Calculated properties

Task: estimate the rev-vdW-DF2//r2SCAN+rVV10 result for a neutral P atom on N's site in clean GaN(0001)-2×2 with Ga adatoms (1.05 nm² cell) (remark: r2SCAN+rVV10 missed its lab check; includes a rearrangement of the surface).
Answer: segregation energy from layer 6 to layer 4, negative if favorable -0.41 eV